Calculated properties

Sr<sub>3</sub>Bi<sub>2</sub>Se<sub>6</sub> in R-3m (uniaxial strain ε = -0.5% along [1-100]) was studied in HSE06+D3(BJ), where its theoretical direct band gap equals 1.295 eV.